{"formula": "PbSiC2", "sg": "P3m1", "xc": "PBEsol", "density [g/cc]": 7.684, "average distance from each atom to its closest neighbor [Å]": 1.990, "a-axis length [Å]": 3.391, "c-axis length [Å]": 16.89, "Pb-site bond length averaged over the 4 nearest neighbours [Å]": 2.199}
{"formula": "Zn2SO4", "sg": "P2/c", "xc": "r²SCAN+rVV10", "calculated electronic band gap [eV]": 2.90}
{"formula": "Al3P2As", "sg": "P3m1", "case": "-1% uniaxial strain along [0001]", "xc": "SevenNet-l3i5+D3(BJ) (machine-learned potential)", "V/N [Å3/atom]": 20.9}
{"formula": "Th2SbN2", "sg": "I4/mmm", "case": "-1% biaxial strain in the (001) plane", "xc": "CHGNet 0.3.0 (machine-learned potential)", "remark": "without LO-TO splitting", "highest phonon wavenumber at q = 0 (without LO–TO splitting) [cm⁻¹]": 444}
{"formula": "Cs2Ba2Cl3Br3", "sg": "Pmm2", "xc": "MS2", "electron effective mass [m0]": 0.47}
{"formula": "Sm2TiAlO6", "sg": "P4/mmm", "case": "at 4.5 GPa", "xc": "SCAN", "DOS near EF (about ±0.2 eV) [states/eV per atom]": 0.855, "near-EF spin polarization [%]": 97.98, "maximum atom-resolved spin moment [μB]": 5.295}
{"formula": "SiGe", "sg": "Pmma", "xc": "GFN1-xTB (tight binding)", "V/N [Å3/atom]": 23.1}
{"formula": "AuAg8In2Sb", "sg": "Amm2", "case": "+1.6% biaxial strain in the (001) plane", "xc": "MACE-MPA-0 (machine-learned potential)", "energy relative to the unstrained structure [meV atom⁻¹]": 2.522, "direction-averaged in-plane stress σip (positive for tension) [GPa]": 1.297}
{"formula": "W2SSe3", "sg": "P-6m2", "case": "-3% uniaxial strain along [11-20]", "xc": "LDA", "V/N [Å3/atom]": 18.5}
{"formula": "V4WCN4", "sg": "P3m1", "xc": "PBE", "DOS near EF (about ±0.2 eV) [states/eV per atom]": 0.303}
{"formula": "Cs", "sg": "Fm-3m", "xc": "r2SCAN", "density [g/cc]": 1.797, "average distance from each atom to its closest neighbor [Å]": 5.579, "expt.": "Cs (Im-3m): density 1.873 g/cm³ (at STP)"}
{"formula": "half-Heusler YNiBi", "case": "+1.5% biaxial strain in the (001) plane", "xc": "r²SCAN+rVV10", "calculated electronic band gap [eV]": 0.21}